DFT results

Calculations on the (001) surface of NbRuP [Pnma] (10.7 Å film) with LDA yield a work function φ of 4.03 eV.

Calculations on the Cs2KCrBr6 (110) surface [Fm-3m, #225] (film thickness 15.7 Å) with HSE12 yield a calculated band-gap energy of 3.15 eV.

With WC, we obtain for a neutral V_{Ge} center in Sc4GeAsTe2 [P2/m, #10] (32-site supercell) a density of states within about 0.4 eV of the Fermi energy of 0.449 states/eV per atom.

Calculations on the (010) surface of SnGeTe3 [Ima2] (12.6 Å film) with HSE06 yield a calculated band-gap energy of 0.00 eV.

Calculations on a Bi_{Si} center in SiSb4Te7 [P-3m1, #164] (substituted fraction x = 1/4) with optB86b-vdW (remark: doubtful: it includes the strain energy of another functional's geometry) yield a substitution energy E_sub of -0.27 eV.

With rVV10, we obtain for a sheet of PtTe2 [P63mc, #186] (2L) a cleavage energy E_cl of 0.58 J m⁻².

Calculations on the Ga3P2As (100) surface [C2/m, #12] (film thickness 11.8 Å) with r2SCAN+rVV10 yield an IP of 4.85 eV.

With MACE-MPA-0 (machine-learned potential), we obtain for Ta2Mo3 [P4/mmm, #123] a V/N of 16.6 Å3/atom.